Compound  Space group  Case  Theory  Remark  Result  observed
Nb₂NiSi₂ (niobium nickel silicide)  Immm, #71  -  MS-PBEl  -  formation energy -0.7 eV/atom  -
La₂GeMoO₈  I4̄, #82  +1.6% biaxial strain in the (001) plane  r2SCAN+SOC  -  energy relative to the unstrained cell 4.876 meV/atom; mean in-plane stress, positive in tension 3.502 GPa  -
GeSc2STe3  R3m  -  OFR2  -  density of states within about 0.2 eV of the Fermi level 0.255 states/eV per atom  -
Heusler TiCo2Al  Fm-3m  -  PBEsol+DMFT  -  largest lasting moment of a d shell in the paramagnet 0.360 μB; largest instantaneous moment of a d shell 1.582 μB; mass enhancement of the quasiparticles 1.681  -
K₂PbZrTe₄ (potassium lead zirconium telluride)  P2/m, #10  -  HSE06 hybrid DFT  -  calculated band gap 0.8 eV  -
ZrNbMo intermetallic  Imma, #74  -  r2SCAN meta-GGA  -  formation energy -0.1 eV/atom  -
ordered AlSb₀.₆As₀.₄  Cm, #8  -  DFT (PBEsol)  -  formation energy -0.2 eV/atom  -
I₂Br  C2, #5  +3% uniaxial strain along [010]  HSE06+D3  doubtful: it relaxed to a cell whose proportions differ from the given one's by over 8%  calculated band gap 2.2 eV  -
half-Heusler NbIrGe  F4̄3m, #216  -3% uniaxial strain along [111]  HSE06 hybrid DFT  -  calculated smallest direct gap 1.837 eV  -
Ca₂HgCuP₂ (calcium mercury copper phosphide)  P6̄m2, #187  -  vdW-DF2  doubtful: it relaxed to a cell whose proportions differ from the given one's by over 8%  lowest optical phonon at the zone centre (negative if imaginary) -43.22 cm⁻¹  -
SrPbFeNbO₆  F4̄3m, #216  -  PET-OMat-S (machine-learned potential)  not the ground state  volume 13 Å³/atom  -
ordered In₀.₇₅Ga₀.₂₅N  P3m1, #156  -  DFT-LDA  -  calculated band gap 0.0 eV  -
LaCo5Al2  I4/mmm  -  HSE06 hybrid DFT  -  net magnetic moment 1.0 μB/atom  -
ordered Al₀.₅Ga₁.₅SbBi  Fmm2, #42  -  MS0  -  density of states within about 0.4 eV of the Fermi level 0.053 states/eV per atom; energy of mixing from Ga2SbBi and Al2SbBi in the P-4m2 structure 6.646 meV/atom  -
Rb2TaNbO6  R3m  -  PET-OMAD-S (machine-learned potential)  -  volume 13 Å³/atom  -
ZnIn₂S₂Se₂  P1, #1  -  MACE-MPA-0 (machine-learned potential)  -  volume 27 Å³/atom  -
VZn3Ga3  R-3m  -  PET-MAD-S 1.6 (machine-learned potential)  -  bulk modulus 93 GPa  -
WPd₄ intermetallic  I4/m, #87  -  DFT (PBEsol)  -  volume 15 Å³/atom  -
KRhS₂ (potassium rhodium sulfide)  R3̄m, #166  -  DFT (PBEsol)  -  volume 23 Å³/atom  -
Bi₂Te₂Se  Immm, #71  -  r2SCAN meta-GGA  -  formation energy -0.2 eV/atom  Bi2Te2Se (R-3m): formation enthalpy = -112 kJ/mol
Nb₄Ru₃Mo₂ intermetallic  P3̄m1, #164  -  MACE-MPA-0 (machine-learned potential)  without LO-TO splitting  highest zone-center phonon frequency 235 cm-1  -
ordered PbMnS₁.₅Te₀.₅  Pm, #6  -  DFT-LDA  not the ground state  largest spin moment on one atom 4.138 μB; hole mass (harmonic mean over directions) 0.353 m_e  -
ZnAl₂Se₄ (zinc aluminum selenide)  I4̄2m, #121  -  PET-MAD-S 1.6 (machine-learned potential)  -  mean lattice thermal conductivity at 300 K 9.936 W/(m K); lattice thermal conductivity across the c axis at 300 K 10.53 W/(m K); lattice thermal conductivity along the c axis at 300 K 8.758 W/(m K); mean lattice thermal conductivity at 300 K with a single isotope of each element 10.38 W/(m K)  -
YPdP (yttrium palladium phosphide)  P6₃/mmc, #194  +1% biaxial strain in the (0001) plane  OFR2  -  density of states within about 0.2 eV of the Fermi level 0.335 states/eV per atom; energy relative to the unstrained cell 2.742 meV/atom; mean in-plane stress, positive in tension 2.450 GPa  -